crystal; case; method; remark; result
SiF2 adsorbed on OH-terminated amorphous SiO2 (4.1 OH nm⁻²); coverage 0.69 per nm², intact; RPBE-D3//r²SCAN+rVV10; "the same calculation in r2SCAN+rVV10 missed its lab check; one small patch, and a learned potential made the glass; the surface is metastable, as it has a lower form; at best metastable, as a reacted form is lower in r2SCAN+rVV10"; adsorbate binding energy Eb (more negative = stronger binding) -0.56 eV
dicobalt hexacarbonyl tert-butylacetylene adsorbed on fluorinated monoclinic HfO2(-111), with 18.3 F per nm²; coverage 0.76 per nm², intact; HSE06-D3//r²SCAN+rVV10; "not checked against measurements; the surface is metastable, as it has a lower form; a bond of the surface opens"; adsorbate binding energy Eb (more negative = stronger binding) -1.04 eV
atomic O adsorbed on amorphous Al2O3 with 7.2 F per nm²; coverage 0.90 per nm²; HSE06-D3//r²SCAN+rVV10; "not checked against measurements; one small patch, and a learned potential made the glass; the surface is metastable, as it has a lower form; a bond of the surface opens"; "adsorbate binding energy Eb (more negative = stronger binding) -1.99 eV; E(adsorbate/surface) − E(surface) − ½E(O2) 0.73 eV"
GeH4 adsorbed on amorphous Si3N4 with 4.3 NH2 and 4.3 NH per nm²; coverage 0.86 per nm², intact; r²SCAN+rVV10; "not checked against measurements; one small patch, and a learned potential made the glass; the surface is metastable, as it has a lower form"; adsorbate binding energy Eb (more negative = stronger binding) -0.33 eV